First-principles data

compound, space group, system, functional, remark, result
Sc3Zn7Ga2(100) surface, C2/m, 12.7 Å slab, HSE06, -, calculated band gap 0.00 eV
Ta3Nb2Se4, Cm, -, r2SCAN, -, electronic DOS in a window of about ±0.4 eV centered on the Fermi energy 0.488 states/eV per atom; ΔH_mix relative to Nb5Se4 (I4/m) and Ta5Se4 (I4/m) 13.33 meV atom⁻¹
Nb2Pd, I4/mcm, -, PET-MAD-S 1.6 (machine-learned potential), -, formation energy -0.11 eV atom⁻¹
ordered Zr0.5Ti0.5Fe(110) surface, P4/mmm, 10.7 Å slab, PBEsol, -, workfunction 4.22 eV
Cs2AgPbBr6, I4/m, -, PBEsol, -, calculated band gap 0.00 eV
BaGa3Al(100) surface, I4mm, 11.4 Å slab, WC, doubtful: it includes the strain energy of another functional's geometry, surface energy 0.81 J m-2
YRh5SnP2, P4/mmm, "Si_Sn defect, 1/4 substitution", SG4, doubtful: it includes the strain energy of another functional's geometry, substitutional energy 0.27 eV
Pd3Au3Ag(10-10) surface, P63/m, 12.9 Å slab, HSE06, -, workfunction 5.01 eV
ZrCuSi, Pnma, "(001) surface, 14.4 Å film", r2SCAN+SOC, -, electronic DOS in a window of about ±0.2 eV centered on the Fermi energy 0.579 states/eV per atom
Ti3AsSe3(10-10) surface, P63/m, 8.5 Å slab, LDA, doubtful: it includes the strain energy of another functional's geometry, surface energy 1.14 J m-2
brownmillerite-type Ca2Al2O5, -, "C_Al defect (4-fold site), 1/8 substitution", WC, -, total magnetization of the cell 1 μ_B; highest spin magnetic moment among all atomic sites 0.193 μ_B
L12 NbRh3(111) surface, -, 8.9 Å slab, HSE06, -, electronic DOS in a window of about ±0.2 eV centered on the Fermi energy 0.693 states/eV per atom
TiSi2C3(100) surface, Imm2, 9.4 Å slab, HSE06, -, E_vac − E_CBM 3.52 eV
Nb3AsP2, Fdd2, -, MACE-MPA-0 (machine-learned potential), -, formation energy -0.86 eV atom⁻¹
Cr2Rh, Fd-3m, "Ni_Cr defect, 1/16 substitution", r2SCAN+rVV10, -, electronic DOS in a window of about ±0.4 eV centered on the Fermi energy 0.851 states/eV per atom
LaAu2GaSi, P4/nmm, -, r2SCAN, -, calculated band gap 0.00 eV
delafossite ScCuO2, R-3m, "Cd_Sc defect, 1/13 substitution", r2SCAN, -, unit-cell parameter a 3.225 Å; lattice parameter c 17.10 Å; average distance from the dopant site to its 6 nearest neighbors 2.295 Å; change in cell volume per atom 0.955 %
BaH2Ni3V2O10, R-3m, -, PBEsol+DMFT, not the ground state, largest paramagnetic-state d-shell local moment at long times 1.828 μ_B; instantaneous d-shell moment (maximum over sites) 1.876 μ_B
Nb10Ge7, P-31m, -, r2SCAN, -, electronic DOS in a window of about ±0.4 eV centered on the Fermi energy 0.491 states/eV per atom
CeRuSiH, P4/nmm, "V_Si[0] defect, 32-atom host supercell", PBEsol, -, average outward displacement of the defect's nearest neighbors -0.076 Å; maximum change in position of a host atom 0.078 Å
Mo3C2Si, P63/mmc, "Re_Mo defect (6-fold site), 1/24 substitution", HSE06, -, electronic DOS in a window of about ±0.4 eV centered on the Fermi energy 0.529 states/eV per atom
RhCoAl2(110) surface, Fm-3m, 8.2 Å slab, PBEsol, -, workfunction 4.94 eV
BaMgBiH(11-20) surface, P3m1, 7.2 Å slab, HISS, doubtful: it includes the strain energy of another functional's geometry, surface energy 0.59 J m-2
CaMgBi, I4/mmm, -, HSEsol, -, calculated band gap 0.00 eV
Fe2Co5Si, Pbam, -, HSE06, -, calculated band gap 0.00 eV
CaZnSi(11-20) surface, P63/mmc, 6.3 Å slab, PBEsol, -, electronic DOS in a window of about ±0.2 eV centered on the Fermi energy 0.631 states/eV per atom
Mg3Sc3Rh2, P-62m, "Lu_Sc defect, 1/9 substitution", PBEsol, -, electronic DOS in a window of about ±0.4 eV centered on the Fermi energy 0.737 states/eV per atom
Mg2AuSn, P4/mmm, "Ag_Au defect, 1/8 substitution", r2SCAN+rVV10, -, substitutional energy 0.79 eV
Zr3PdAu2Zn3, P-62m, "Zn_i[0] defect, supercell size: 27 atoms, reference: pure elements", PET-OMAD-S (machine-learned potential), -, defect formation enthalpy ΔH_f 1.12 eV
Ti2VCN2, I4mm, "v_V[0] defect, supercell size: 30 atoms, reference: pure elements", LDA, doubtful: it includes the strain energy of another functional's geometry, defect formation enthalpy ΔH_f 2.95 eV
Ga5Al2As5Sb2, Cm, "V_Sb[0] defect (next to 4 Ga), 42-atom host supercell", LDA, doubtful, total magnetization of the cell 0.387 μ_B; highest spin magnetic moment among all atomic sites 0.084 μ_B
ordered Ba0.5Sr0.5Zn, R3m, "Ba_Sr[0] defect, supercell size: 28 atoms, reference: pure elements", PBEsol, -, defect formation enthalpy ΔH_f 0.00 eV